Cr–Ba pair (neutral atoms, isolated), lowest electronic state found, head-on collision, by centre-of-mass energy | scalar-relativistic Hartree-Fock (remark: not checked against measurements) | minimum internuclear distance at a collision energy of 1000 eV 0.619 Å | minimum internuclear distance at a collision energy of 3000 eV 0.4427 Å
O–Ir pair (neutral atoms, isolated), lowest electronic state found, head-on collision, by centre-of-mass energy | scalar-relativistic MP2 (remark: not checked against measurements; lacks spin-orbit coupling, which matters here) | minimum internuclear distance at a collision energy of 1 eV 1.318 Å | minimum internuclear distance at a collision energy of 3 eV 1.284 Å | minimum internuclear distance at a collision energy of 10 eV 1.200 Å | minimum internuclear distance at a collision energy of 30 eV 1.066 Å | minimum internuclear distance at a collision energy of 100 eV 0.870 Å
K–Mn pair (neutral atoms, isolated), lowest electronic state found, head-on collision, by centre-of-mass energy | scalar-relativistic PBE0 (remark: not checked against measurements) | minimum internuclear distance at a collision energy of 1000 eV 0.4868 Å | minimum internuclear distance at a collision energy of 3000 eV 0.326 Å
Cr–Zn pair (neutral atoms, isolated), lowest electronic state found, head-on collision, by centre-of-mass energy | scalar-relativistic MP2 (remark: not checked against measurements) | minimum internuclear distance at a collision energy of 3000 eV 0.370 Å
an isolated pair of neutral As and Sn atoms, lowest electronic state found, head-on collision, by centre-of-mass energy | scalar-relativistic Hartree-Fock (remark: not checked against measurements) | minimum internuclear distance at a collision energy of 1000 eV 0.657 Å | minimum internuclear distance at a collision energy of 3000 eV 0.4666 Å
H–Mo pair (neutral atoms, isolated), lowest electronic state found, head-on collision, by centre-of-mass energy | scalar-relativistic PBE0 (remark: not checked against measurements) | minimum internuclear distance at a collision energy of 1000 eV 0.185 Å | minimum internuclear distance at a collision energy of 3000 eV 0.0986 Å
Ni–Ag pair (neutral atoms, isolated), lowest electronic state found, head-on collision, by centre-of-mass energy | scalar-relativistic r2SCAN (remark: not checked against measurements) | minimum internuclear distance at a collision energy of 1000 eV 0.610 Å | minimum internuclear distance at a collision energy of 3000 eV 0.4388 Å
Pd–Hf pair (neutral atoms, isolated), lowest electronic state found, head-on collision, by centre-of-mass energy | scalar-relativistic CCSD(T) (remark: not checked against measurements) | minimum internuclear distance at a collision energy of 300 eV 0.942 Å | minimum internuclear distance at a collision energy of 1000 eV 0.717 Å | minimum internuclear distance at a collision energy of 3000 eV 0.529 Å